First-principles data

Task: estimate the PET-OMat-S (machine-learned potential) result for intermetallic Rh2Pt3Cu2 (space group No. 160) (remark: without LO-TO splitting).
Answer: highest phonon wavenumber at q = 0 (without LO–TO splitting) 248 cm^-1

Q: What does DFT (PBEsol) give for tetragonal GeO2 (+0.5% uniaxial strain along [100]) (remark: without LO-TO splitting)?
A: The highest phonon wavenumber at q = 0 (without LO–TO splitting) is 815 cm^-1.
In the lab, unstrained GeO2 (rutile, P42/mnm) shows a highest zone-centre phonon of 870 cm⁻¹ (B2g Raman).

Q: What does DFT (PBEsol) give for CuBiO2 (space group P21/m) (-1.5% biaxial strain in the (001) plane) (remark: without LO-TO splitting)?
A: The highest phonon wavenumber at q = 0 (without LO–TO splitting) is 647 cm^-1.

Q: What does SevenNet-l3i5 (machine-learned potential) give for AgCu2PbSe4 (space group I-42m) (remark: without LO-TO splitting)?
A: The highest phonon wavenumber at q = 0 (without LO–TO splitting) is 190 cm^-1.

Task: estimate the MACE-MPA-0 (machine-learned potential) result for yttrium iron oxide (Y6FeO12) (space group No. 148) (remark: without LO-TO splitting).
Answer: highest phonon wavenumber at q = 0 (without LO–TO splitting) 534 cm^-1

Task: estimate the GFN1-xTB (tight binding) result for vanadium tungsten carbide (V3WC4) (space group No. 123) (remark: without LO-TO splitting).
Answer: highest phonon wavenumber at q = 0 (without LO–TO splitting) 804 cm^-1

Task: estimate the PET-OMat-S (machine-learned potential) result for intermetallic ZrVCu2Pb4 (space group No. 99) (remark: without LO-TO splitting).
Answer: highest phonon wavenumber at q = 0 (without LO–TO splitting) 155 cm^-1

Task: estimate the DFT (PBEsol) result for sodium uranium oxide (NaUO3) (space group No. 221) (remark: without LO-TO splitting).
Answer: highest phonon wavenumber at q = 0 (without LO–TO splitting) 487 cm^-1

Task: estimate the DFT (PBEsol) result for intermetallic HfPdCu (space group No. 107) (remark: without LO-TO splitting).
Answer: highest phonon wavenumber at q = 0 (without LO–TO splitting) 197 cm^-1

Q: What does DFT (PBEsol) give for uranium bismuth oxide (UBi2O6) (space group No. 164) (remark: without LO-TO splitting)?
A: The highest phonon wavenumber at q = 0 (without LO–TO splitting) is 627 cm^-1.

Q: What does MACE-MPA-0 (machine-learned potential) give for CsCl-type ZrCu (+4.5% uniaxial strain along [111], other dimensions held) (remark: without LO-TO splitting)?
A: The highest phonon wavenumber at q = 0 (without LO–TO splitting) is 121 cm^-1.

Q: What does MACE-MPA-0 (machine-learned potential) give for Ge6Se5 (space group No. 12) (remark: without LO-TO splitting)?
A: The highest phonon wavenumber at q = 0 (without LO–TO splitting) is 186 cm^-1.

Task: estimate the PET-OMat-S (machine-learned potential) result for LiHfRhPb (space group F-43m) (remark: without LO-TO splitting).
Answer: highest phonon wavenumber at q = 0 (without LO–TO splitting) 354 cm^-1

Q: What does MACE-MPA-0 (machine-learned potential) give for La2AsTe (space group P63/mmc) (remark: without LO-TO splitting)?
A: The highest phonon wavenumber at q = 0 (without LO–TO splitting) is 152 cm^-1.

Task: estimate the MACE-MPA-0 (machine-learned potential) result for hafnium platinum nickel germanide (HfPt2NiGe2) (space group No. 115) (remark: without LO-TO splitting).
Answer: highest phonon wavenumber at q = 0 (without LO–TO splitting) 181 cm^-1

Task: estimate the DFT (PBEsol) result for intermetallic SrMg6Zn4 (space group No. 187) (remark: without LO-TO splitting).
Answer: highest phonon wavenumber at q = 0 (without LO–TO splitting) 271 cm^-1

Task: estimate the MACE-MPA-0 (machine-learned potential) result for Cu5MgS3Te3 (space group No. 156) (remark: without LO-TO splitting).
Answer: highest phonon wavenumber at q = 0 (without LO–TO splitting) 348 cm^-1

Q: What does MACE-MPA-0 (machine-learned potential) give for Ti2NiAl3 (space group R-3m) (remark: without LO-TO splitting)?
A: The highest phonon wavenumber at q = 0 (without LO–TO splitting) is 446 cm^-1.

Q: What does PET-OMat-S (machine-learned potential) give for intermetallic Mg4ScAg5 (space group No. 123) (remark: without LO-TO splitting)?
A: The highest phonon wavenumber at q = 0 (without LO–TO splitting) is 230 cm^-1.

Task: estimate the SevenNet-l3i5 (machine-learned potential) result for zirconium gallium boride (Zr2GaB) (space group No. 166) (remark: without LO-TO splitting).
Answer: highest phonon wavenumber at q = 0 (without LO–TO splitting) 481 cm^-1

Task: estimate the PET-OMAD-S (machine-learned potential) result for YGa3 (space group Pm-3m) (remark: without LO-TO splitting).
Answer: highest phonon wavenumber at q = 0 (without LO–TO splitting) 203 cm^-1

Task: estimate the PET-OMat-S (machine-learned potential) result for intermetallic Zr2Ni2Cu (space group No. 15) (remark: without LO-TO splitting).
Answer: highest phonon wavenumber at q = 0 (without LO–TO splitting) 278 cm^-1

Task: estimate the DFT (PBEsol) result for rock salt YN (space group No. 225) (-0.8% biaxial strain in the (110) plane) (remark: without LO-TO splitting).
Answer: highest phonon wavenumber at q = 0 (without LO–TO splitting) 219 cm^-1

Q: What does SevenNet-l3i5+D3(BJ) (machine-learned potential) give for In4GaScN6 (space group P3) (remark: without LO-TO splitting)?
A: The highest phonon wavenumber at q = 0 (without LO–TO splitting) is 586 cm^-1.